First-principles data

ωB97X-D3(BJ) gives the transition state of the gas-phase silylation MoCp2Cl2 + SiH4 → Mo(SiH3)CpCl2 + CpH (triplet path) a bond-breaking Mo···C distance of 2.35 Å, a Mo–C Mayer BO (bond being broken) of 0.77, a bond-breaking H···Si distance of 1.78 Å, a H–Si Mayer BO (bond being broken) of 0.30, a r(Mo–Si) for the bond being formed of 2.66 Å and a MBO(Mo···Si) for the bond being formed of 0.62.